DFT results

SiBOx glass (Si:B = 87:13)
functional: r²SCAN+rVV10
remark: a learned potential made the glass; the cells have voids
vL: 5.69 km s⁻¹
shear wave speed: 3.41 km s⁻¹